Sn3Ag2CdSc3 [Amm2] | r2SCAN meta-GGA (remark: doubtful: it includes the strain energy of another functional's geometry) | excess enthalpy over a mechanical mixture of P-62m ScAgSn and P-62m ScCdSn -4.431 meV atom⁻¹